tetragonal ordered MgTe0.5S0.5 (space group P4/mmm, tetragonal) was studied in SevenNet-l3i5 (machine-learned potential), where its bulk modulus equals 55 GPa.
rock-salt tantalum nitride was studied in r2SCAN, where its bulk modulus equals 352 GPa. Measurements on TaN (phase not stated) find a bulk modulus of 288 GPa.
cubic AgAlCu2 (space group F-43m, cubic) was studied in PET-OMat-S (machine-learned potential), where its bulk modulus equals 116 GPa.
Within PBEsol, wurtzite magnesium oxide is found to have a bulk modulus of 114 GPa. Measurements on MgO (Fm-3m) find a bulk modulus of 163 GPa (300 K, adiabatic).
rhombohedral magnesium germanium nitride (MgGeN2) (space group R3m, rhombohedral) was studied in PET-MAD-S 1.6 (machine-learned potential), where its bulk modulus equals 137 GPa.
rhombohedral ordered Ga0.5Al0.5Sb (space group R3m, rhombohedral) was studied in PBEsol, where its bulk modulus equals 50 GPa.
Within Stillinger-Weber (force field), monoclinic ordered Hg0.5Zn0.5S0.25Te0.75 (space group Pm, monoclinic) is found to have a bulk modulus of 57 GPa.
cubic Au7Pt (space group Fm-3m, cubic) was studied in r2SCAN, where its bulk modulus equals 167 GPa.